Computed values

formula; space group; method; absolute value of the piezoelectric charge constant d33 along the c axis [pC/N]
InGaTeO6; #150; r2SCAN, for one domain at 0 K; 0.0
Cr3MoO6; #146; r2SCAN+U, for one domain at 0 K; 1.3
AgCu2PS4; #31; r2SCAN, for one domain at 0 K; 3.3
ZnGaPS; #160; r2SCAN, for one domain at 0 K; 0.0
Bi2TeS2; #160; r2SCAN+rVV10, for one domain at 0 K; 17.4
Zn3Mn9O16; #115; r2SCAN+rVV10, for one domain at 0 K; 0.0
Sm3AlS6; #36; r2SCAN, for one domain at 0 K; 0.7
Li2ZrTeO6; #146; r2SCAN, for one domain at 0 K; 0.8
AgGaGeO4; #161; r2SCAN, for one domain at 0 K; 8.3
Al3CrO6; #146; r2SCAN+U, for one domain at 0 K; 0.3
Mg3Ge9B36C; #160; r2SCAN, for one domain at 0 K; 6.4
Sm3GaO6; #36; r2SCAN, for one domain at 0 K; 0.9
KBaCoF6; #216; r2SCAN+U, for one domain at 0 K; 0.0
V3MoO6; #146; r2SCAN+U, for one domain at 0 K; 1.2
Sr2BeSi2O7; #113; r2SCAN, for one domain at 0 K; 0.0
ZnAl2GeN4; #31; r2SCAN, for one domain at 0 K; 3.1
BaLaGa3O7; #35; r2SCAN, for one domain at 0 K; 1.8
Ba2Co2AlF11; P32; r2SCAN+U, for one domain at 0 K; 21.8
ordered Mg0.25Cd0.75S; #215; r2SCAN+rVV10, for one domain at 0 K; 0.0
defect chalcopyrite zinc gallium telluride; -; r2SCAN, for one domain at 0 K; 0.0
Cu3PS4; Pmn21; r2SCAN, for one domain at 0 K; 1.9
Ca3CdTe4; #215; r2SCAN, for one domain at 0 K; 0.0
MgSiAsP; I212121; r2SCAN+rVV10, for one domain at 0 K; 0.0
lithium calcium orthosilicate; #121; r2SCAN, for one domain at 0 K; 0.0
dirubidium trisulfide; #36; r2SCAN+rVV10, for one domain at 0 K; 3.4
InAl2N3; #36; r2SCAN, for one domain at 0 K; 6.0
Al2SeS2; #109; r2SCAN+rVV10, for one domain at 0 K; 2.7
aluminium iodate; #173; r2SCAN, for one domain at 0 K; 35.9
LiNbO3-type ZnSnO3; R3c; r2SCAN, for one domain at 0 K; 0.4
Sc2SnO5; #38; r2SCAN, for one domain at 0 K; 0.5
sulvanite-type copper tantalum telluride; -; r2SCAN+rVV10, for one domain at 0 K; 0.0
Mg2GaSbN4; #31; r2SCAN, for one domain at 0 K; 7.0